First-principles data

| crystal | symmetry | system | method | remark | result |
|---|---|---|---|---|---|
| reactant complex of the gas-phase protolysis MoO2(acac)2 + HN(CH3)2 → MoO2(N(CH3)2)(acac) + Hacac | - | singlet; Hacac: acetylacetone (enol), acac: acetylacetonate | r2SCAN-D4//ωB97X-D3(BJ) | not checked against measurements | ΔH(298 K) relative to separated reactants -26.8 kJ mol⁻¹ |
| amorphous Ga-Zn oxide (Ga:Zn = 1:5) | - | Zn atom (bonded to 4 O at 1.89 to 2.11 Å) (the 2nd highest in coupling of 3 such), defect-free, quenched sample 3 | HSE06 on r2SCAN geometries | such values missed their lab check; a learned potential made the glass | QCC C_Q for Zn-67 -22.0 MHz |
| amorphous ternary oxide containing indium and zinc in a mole ratio of 1 to 3 | - | Zn atom (bonded to 4 O; 3.10 Å from the defect) at interstitial H (charge -1; as H on metal; nearest metals Zn at 1.5 Å, Zn at 1.8 Å, Zn at 2.1 Å, Zn at 2.7 Å and Zn at 3.1 Å) | LAK on r2SCAN geometries | such values missed their lab check; a learned potential made the glass; usually not the lowest form at this charge | QCC C_Q for Zn-67 14.4 MHz |
| amorphous In-Ga-Zn oxide (In:Ga:Zn = 2:3:1) | - | O atom (bonded to 2 Ga and 1 Zn; 3.09 Å from the defect) at an O vacancy (charge +2; the missing O was bonded to 3 In; nearest metals In at 2.2 Å, In at 2.4 Å, In at 2.7 Å, Ga at 2.8 Å and Zn at 3.3 Å) | DFT (r2SCAN) | not checked against measurements; a learned potential made the glass; without the cell's charged background, about 0.2 eV higher per unit of positive charge; with the core hole its sign may differ | O 1s XPS binding energy shift (initial-state approximation) referenced to the mean of all O sites in the defect-free film 0.09 eV; initial-state chemical shift of the O 1s XPS binding energy from the same atom's defect-free value 0.61 eV |
| wurtzite gallium nitride | - | lithium-cadmium pair (Liᵢ–Cd_{Ga}), in its lowest form at each charge | hybrid DFT (HSE06) | it may have changed its form; not checked against measurements | ΔE_form (+2% biaxial strain, (001) plane, q = +1, EF at VBM) -429 meV |
| gaseous Ce(C13H28N3)3 (C13H28N3 has SMILES CC(C)N=C([N-]C(C)C)N(C(C)C)C(C)C) | - | from the crystal with space group P21/c, 4 formula units per primitive cell | rev-vdW-DF2 | - | molecular dipole moment 0.68 D; average Ce–N bond length 2.528 Å |
| HfO₂ (hafnia) | Pca2₁ | tantalum-silicon pair (Ta_{Hf}–Si_{Hf}), in its lowest form at each charge | hybrid DFT (HSE06) | not checked against measurements | ΔV_rel (q = -1, EF = EV) 2.5 Å^3; relaxation volume in charge state -1 with the Fermi level at the conduction band minimum 1.1 Å^3; dΔE_f/dε for (001) in-plane biaxial strain (positive in tension), q = -1, εF = 0 at the VBM -155 meV/%; slope of defect formation energy vs. tensile strain, uniaxial stress along [100], charge -1, Fermi level at the valence band edge -52 meV/% |
| amorphous multicomponent oxide with In, Ga and Zn cations in a mole ratio of 3:1:1 | - | O atom (bonded to 2 In and 1 Ga; 3.96 Å from the defect) at an O vacancy holding one H (charge -1; as H on metal; the missing O was bonded to 3 In and 1 Zn; nearest metals In at 2.0 Å, Zn at 2.2 Å, In at 2.3 Å, In at 2.3 Å and Ga at 3.0 Å) | LAK on r2SCAN geometries | such values missed their lab check; a learned potential made the glass; it may ionize in a larger cell; metals trap two of the electrons, and in HSE06 such forms are almost never as stable as charge +1; includes a lasting rearrangement of the glass | ¹⁷O quadrupolar coupling constant C_Q 4.17 MHz |
| 4H-silicon carbide | - | oxygen-beryllium pair (Oᵢ–Be_{Si}), in its lowest form at each charge | HSEsol | its two charges lie on unlike sites or axes; not checked against measurements | trap level Et − Ev (-1/-2) 1.81 eV; pressure coefficient of the (-1/-2) transition level relative to the valence band maximum -3 meV/GPa; rate of change with pressure of EC − ET for the (-1/-2) level 5 meV/GPa |
| Ru(101̄1) slab with a single Rh-for-Ru substitution at 2.3 Å depth | - | - | rev-vdW-DF2 | - | Rh height above the topmost atoms of the clean surface -2.29 Å; distance of Rh from the ideal lattice position 0.02 Å; distance between Rh and the closest Ru atom 2.56 Å; net Bader charge of Rh -0.15 e; max. host atom displacement 0.02 Å |
| theta-aluminum oxide | - | aluminum vacancy defect, on the Al site with 4 O neighbours at a mean 1.77 Å, net spin 2 μB at charge -1 and 1 μB at charge -2, in a metastable form at charge -2 | DD-r2SCAN | - | ΔQ in the one-dimensional configuration coordinate diagram (-1/-2) 1.57 amu^½ Å; maximum ionic displacement between the -1 and -2 charge states 0.16 Å |
| α-AlF3 | R-3c | Ba on Al's site | hybrid DFT (HSE06) | this charge state isn't settled | distance between Ba and its nearest neighbor F in the -1 charge state 2.34 Å; Ba displacement from the ideal lattice site, charge state -1 0.48 Å |
| monoclinic (P21/c) ZrO2 with La on 6.25% of the cation sites and Ta on 6.25% of the cation sites | - | clamped to the polar phase's (001) plane at +2% biaxial strain, in its own lowest orientation, one quasi-random Zr28La2Ta2O64 cell | DFT (PBEsol) | not checked against measurements | energy difference from the polar Pca2_1 film, E − E_film(Pca2_1) -64.8 meV per formula unit |
| α-cristobalite SiO₂(101) with a single-silanol density of 4.9 nm⁻² | - | band of the Si-O stretch of OH bonded to Si (mixed with the motion of the slab's own bonds; the higher in wavenumber of 2 such; one mode per cell) at the reacting site after the step O-H* + SiH3(NiPr2) → O-SiH3* + HNiPr2, 1.6 nm² cell | r2SCAN+rVV10 | such values missed their lab check in r2SCAN+rVV10; the product may have lower forms | ω_harm 981 1/cm; ν̃_harm with H replaced by ²H 953 1/cm |
| amorphous multicomponent oxide with In, Ga and Zn cations in a mole ratio of 1:2:1 | - | O atom (neighbours Ga at 1.79 Å (which has 3 O), Ga at 1.87 Å (4 O), Zn at 2.01 Å (4 O); 3.62 Å from the defect) at an O vacancy (charge +2; the missing O was bonded to 1 In, 1 Ga and 1 Zn; nearest metals In at 2.1 Å, Zn at 2.3 Å, Ga at 2.6 Å, Ga at 3.7 Å and Ga at 3.9 Å), 1 eV broadening, energy scale calibrated to ZnO's measured peak | r2SCAN with half a core hole | such values missed their lab check; a learned potential made the glass | oxygen K-edge XAS onset (0.25 Mb cross-section threshold) 532.08 eV; center of gravity of the O K-edge absorption from 528 to 548 eV 539.23 eV; X-ray absorption peak energy Ep (O K edge, 1st of 4 peaks) 534.5 eV; O K-edge XAS peak position (peak 2 of 4) 535.6 eV; oxygen K-edge NEXAFS peak position (3rd peak out of 4) 538.2 eV; O K-edge XANES peak energy (peak 4 of 4) 541.8 eV |
| N3≡Ga• dangling bond near the Al₂O₃/Al₀.₂₅Ga₀.₇₅N(0001) interface | - | 0.9 Å into the Al0.25Ga0.75N from interface 1, the Ga face, (0001), of Al0.25Ga0.75N against Al2O3, total charge 0, reaction: Ga-H + NH3 → Ga-NH2 + H2 | HISS + transition-state theory with a kT/h prefactor | one path at one site in one model; an end point may not be fully relaxed; the path dips below its start; not checked against measurements | base-10 logarithm of the zero-point-corrected forward rate in s⁻¹ at 125 °C 6.5; base-10 logarithm of the zero-point-corrected forward rate in s⁻¹ at 400 °C 9.4 |
| diamond cubic Si | Fd-3m | B on Si's site next to Se on Si's site, net spin 0 μB at charge +1 and 1 μB at charge 0 | DD-r2SCAN + one-dimensional multiphonon theory with HSE06 coupling | from an extrapolated curve; other routes probably dominate; such values missed their lab check badly, and real capture can be far faster | direct multiphonon-emission cross section for conduction-band electron capture at room temperature, q = +1 1.1e-18 cm² |
| bare, unpassivated NiSi(010) (space group No. 62, Pnma setting, b shortest) | - | O atom (bonded to C; O-C 1.16 Å; one of 3 alike) of intact adsorbed Ni(CO)4, coverage 0.89 per nm² | r2SCAN ΔSCF on r2SCAN+rVV10 geometries | not checked against measurements; the thin slab distorts; the surface is metastable, as it has a lower form; partly dissociated, with a bond stretched by over 18%; at best metastable, as a reacted form is lower | O 1s binding energy shift relative to O bonded to C in gas-phase Ni(CO)₄ (work function of the adsorbate-free surface added) -3.62 eV; O 1s BE shift, initial-state part (adsorbate-free surface WF added, reference: O bonded to C in gas-phase Ni(CO)₄) -0.48 eV; O 1s BE shift due to final-state effects, referenced to O bound to C in Ni(CO)₄ vapor (WF of the adsorbate-free surface added to the BE) -3.14 eV |
| SiFI₃* → SiI₃* + F* on the Si-terminated Mo₅Si₃(110) surface | - | - | r2SCAN+rVV10//rev-vdW-DF2 | not checked against measurements | energy change of the surface reaction, each species adsorbed on its own -1.00 eV |
| Si₂CN₄ (silicon carbodiimide nitride) | Aea2 | platinum at an interstitial site, in the growth that favours it most, with chemical potentials relative to the elements of 0 eV for Pt | r2SCAN with HSE06 band edges | a lower state may be missing; not checked against measurements | E_form at the VBM (q = +1) 1.50 eV; E_form at the VBM (q = 0) 3.15 eV; E_form at the VBM (q = -1) 6.78 eV; E_form at the VBM (q = -2) 10.38 eV; midgap formation energy 3.15 eV |
| Mn at the Σ3 (112)[1-10] symmetric tilt grain boundary in fcc Rh | - | substituting for Rh, 2.83 solute atoms per nm² | LDA + Landauer transport | the same calculation in r2SCAN missed its lab check on pure metals' clean boundaries; the solute hardly binds there; the solute's site lies off the boundary plane; what a magnetic solute adds depends strongly on the functional; may not be converged | ΔRA relative to the clean boundary 0.071 fΩ m²; RA product 0.455 fΩ m²; 1 − T̄ (T̄ = mean electron transmission probability) 51.2 %; specific Landauer conductance (per unit area) 1.125 ×10¹⁵ S/m² |
| HfSiO₄ (hafnium silicate) | I4₁/amd | boron-aluminum pair (B_{Si}–Al_{Si}), in its lowest form at each charge | hybrid DFT (HSE06) | the pair may not be bound; not checked against measurements | minimum eigenvalue of the elastic dipole tensor P(q = -2), electron chemical potential at the VBM (positive for a defect that expands the host) -1.7 eV; intermediate principal component of the defect elastic dipole in charge state -2, Fermi energy at the valence-band maximum, positive for a defect that expands the host -1.5 eV; P_max(q = -2, EF = E_VBM), largest eigenvalue of the elastic dipole tensor (positive = expansion) 1.5 eV |
| RuF₅* dissociation into RuF₄* and F* on Al-terminated RuAl(100) with 14.9 preadsorbed H atoms per nm² | - | 1.07 nm² cell | r2SCAN+rVV10//rev-vdW-DF2 | the same calculation in rev-vdW-DF2 missed its lab check on clean surfaces' barriers; the layer rearranges into a higher form than its reference, and a lower one may exist; any barrier to entering the layer is left out | TS energy vs. gas-phase reactant -9.50 eV |
| Co (cobalt) | Fm3̄m | Br bound to a monovacancy, ferromagnetic, Br next to 12 Co | RPBE | not checked against measurements; the small cell strains the interstitial, raising its energy | binding energy Eb between the vacancy and the Br interstitial (zero-point vibrations omitted, positive if binding is favourable) 4.69 eV; interstitial Br–vacancy binding energy including zero-point energy (positive = attractive) 4.72 eV |